Q: What does HSE06 with spin–orbit coupling give for the GaAs₁₋ₓPₓ (x = 0.875)/Al₀.₃₇₅Ga₀.₆₂₅As₀.₀₆₂₅P₀.₉₃₇₅ interface (substrate: GaP(001))?
A: The conduction band lineup (Al₀.₃₇₅Ga₀.₆₂₅As₀.₀₆₂₅P₀.₉₃₇₅ measured from GaAs₀.₁₂₅P₀.₈₇₅) is -0.212 eV, the valence band lineup (GaAs₀.₁₂₅P₀.₈₇₅ measured from Al₀.₃₇₅Ga₀.₆₂₅As₀.₀₆₂₅P₀.₉₃₇₅) is 0.264 eV, the calculated band gap of GaAs₀.₁₂₅P₀.₈₇₅ is 2.095 eV and the calculated band gap of Al₀.₃₇₅Ga₀.₆₂₅As₀.₀₆₂₅P₀.₉₃₇₅ is 2.146 eV.

Q: What does HSE06 with spin–orbit coupling give for AlN/GaN on Al0.6875Ga0.3125N(0001)?
A: The conduction band lineup (GaN measured from AlN) is -1.387 eV, the calculated band gap of AlN is 5.461 eV and the calculated band gap of GaN is 3.303 eV.
In experiments on the interface of AlN with GaN, the conduction band offset is 1.75 eV (in size, approximate value).

Task: estimate the HSE06 with spin–orbit coupling result for the GaAs₁₋ₓSbₓ (x = 0.875)/indium phosphide interface (substrate: InP(001)).
Answer: conduction band lineup (InP measured from GaAs₀.₁₂₅Sb₀.₈₇₅) -0.453 eV, valence band lineup (GaAs₀.₁₂₅Sb₀.₈₇₅ measured from InP) 1.178 eV, calculated band gap of GaAs₀.₁₂₅Sb₀.₈₇₅ 0.659 eV and calculated band gap of InP 1.384 eV

Q: What does a dielectric-dependent hybrid with spin–orbit coupling give for the β-Ga₂O₃/β-AlGaO₃ interface (substrate: β-Al₀.₂₅Ga₁.₇₅O₃(001))?
A: The conduction band lineup (β-AlGaO₃ measured from β-Ga₂O₃) is 0.874 eV, the calculated band gap of β-Ga₂O₃ is 5.102 eV and the calculated band gap of β-AlGaO₃ is 6.114 eV.

Q: What does a dielectric-dependent hybrid with spin–orbit coupling give for AgTa0.75Nb0.25O3/KTa0.25Nb0.75O3 on SrTiO3(001) (remark: this method failed a lab check: barrier for electrons)?
A: The conduction band lineup (KTa₀.₂₅Nb₀.₇₅O₃ measured from AgTa₀.₇₅Nb₀.₂₅O₃) is -0.484 eV.

Q: What does a dielectric-dependent hybrid with spin–orbit coupling give for the strontium germanate/LaₓBi₁₋ₓAlO₃ (x = 0.5) interface (substrate: SrGeO₃(001)) (remark: this method failed a lab check: barrier for electrons)?
A: The conduction band lineup (La₀.₅Bi₀.₅AlO₃ measured from SrGeO₃) is 2.084 eV.

Task: estimate the a dielectric-dependent hybrid with spin–orbit coupling result for the LaAlₓLu₁₋ₓO₃ (x = 0.5)/BaₓCa₁₋ₓSnO₃ (x = 0.5) interface (substrate: Ba₀.₅Ca₀.₅SnO₃(001)) (remark: this method failed a lab check: barrier for electrons).
Answer: conduction band lineup (Ba₀.₅Ca₀.₅SnO₃ measured from LaAl₀.₅Lu₀.₅O₃) -3.401 eV

Task: estimate the HSE06 with spin–orbit coupling result for the AlₓGa₁₋ₓAs (x = 0.3125)/AlAs₁₋ₓPₓ (x = 0.6875) interface (substrate: GaAs(110)).
Answer: conduction band lineup (AlAs₀.₃₁₂₅P₀.₆₈₇₅ measured from Al₀.₃₁₂₅Ga₀.₆₈₇₅As) -0.349 eV, valence band lineup (Al₀.₃₁₂₅Ga₀.₆₈₇₅As measured from AlAs₀.₃₁₂₅P₀.₆₈₇₅) 0.616 eV, calculated band gap of Al₀.₃₁₂₅Ga₀.₆₈₇₅As 1.719 eV and calculated band gap of AlAs₀.₃₁₂₅P₀.₆₈₇₅ 1.986 eV

Task: estimate the a dielectric-dependent hybrid with spin–orbit coupling result for the strontium hafnate/barium stannate interface (substrate: PbHfO₃(001)) (remark: this method failed a lab check: barrier for electrons).
Answer: conduction band lineup (BaSnO₃ measured from SrHfO₃) -3.334 eV

Task: estimate the HSE06 with spin–orbit coupling result for Hg0.5Zn0.25Mg0.25Se/Zn0.3125Mg0.6875Se on InP(110).
Answer: conduction band lineup (Zn₀.₃₁₂₅Mg₀.₆₈₇₅Se measured from Hg₀.₅Zn₀.₂₅Mg₀.₂₅Se) 1.138 eV, valence band lineup (Hg₀.₅Zn₀.₂₅Mg₀.₂₅Se measured from Zn₀.₃₁₂₅Mg₀.₆₈₇₅Se) 0.732 eV, calculated band gap of Hg₀.₅Zn₀.₂₅Mg₀.₂₅Se 1.097 eV and calculated band gap of Zn₀.₃₁₂₅Mg₀.₆₈₇₅Se 2.967 eV

Task: estimate the HSE06 with spin–orbit coupling result for GaAs0.375Sb0.625/In0.5Al0.3125Ga0.1875As on InP(001).
Answer: conduction band lineup (In₀.₅Al₀.₃₁₂₅Ga₀.₁₈₇₅As measured from GaAs₀.₃₇₅Sb₀.₆₂₅) -0.238 eV, valence band lineup (GaAs₀.₃₇₅Sb₀.₆₂₅ measured from In₀.₅Al₀.₃₁₂₅Ga₀.₁₈₇₅As) 0.704 eV, calculated band gap of GaAs₀.₃₇₅Sb₀.₆₂₅ 0.648 eV and calculated band gap of In₀.₅Al₀.₃₁₂₅Ga₀.₁₈₇₅As 1.114 eV

Q: What does HSE06 with spin–orbit coupling give for Si0.96875Sn0.03125/Si0.75Ge0.25 on Si0.75Ge0.25(001)?
A: The conduction band lineup (Si₀.₇₅Ge₀.₂₅ measured from Si₀.₉₆₈₇₅Sn₀.₀₃₁₂₅) is 0.133 eV, the valence band lineup (Si₀.₉₆₈₇₅Sn₀.₀₃₁₂₅ measured from Si₀.₇₅Ge₀.₂₅) is -0.095 eV, the calculated band gap of Si₀.₉₆₈₇₅Sn₀.₀₃₁₂₅ is 0.982 eV and the calculated band gap of Si₀.₇₅Ge₀.₂₅ is 1.020 eV.